Calculated properties

With r²SCAN+rVV10//rev-vdW-DF2, we obtain for P adlayer on δ-Ni$_2$Si (100) with Ni termination, indexed with b < a < c (1.05 nm² cell) (remark: not checked against measurements; at best metastable in rev-vdW-DF2) a mean formation energy per adsorbate (17.2 per nm², against PH3(g) and H2(g)) of -0.42 eV.
With rev-vdW-DF2, we obtain for the iridium (111) surface with adsorbed C$_2$H$_5$ (1.03 nm² cell) (remark: a forced packing, past saturation) a mean formation energy per adsorbate (9.7 per nm², against CH4(g) and H2(g)) of 1.98 eV.
With RPBE//rev-vdW-DF2, we obtain for C adatoms on the mixed Ru–Si-terminated (110) surface of CsCl-type RuSi (0.97 nm² cell) (remark: not checked against measurements; the surface itself rearranges; at best metastable in rev-vdW-DF2) a mean formation energy per adsorbate (14.4 per nm², against CH4(g) and H2(g)) of 3.17 eV.
With RPBE//rev-vdW-DF2, we obtain for an adlayer of atomic H on Mo/Si-terminated tetragonal MoSi2(110) (1.25 nm² cell) (remark: not checked against measurements) a mean formation energy per adsorbate (0.8 per nm², against H2(g)) of -0.09 eV, a mean formation energy per adsorbate (2.4 per nm², against H2(g)) of -0.11 eV, a mean formation energy per adsorbate (5.6 per nm², against H2(g)) of -0.11 eV, a mean formation energy per adsorbate (8.0 per nm², against H2(g)) of -0.12 eV, a mean formation energy per adsorbate (11.2 per nm², against H2(g)) of -0.13 eV and a mean formation energy per adsorbate (13.6 per nm², against H2(g)) of -0.09 eV.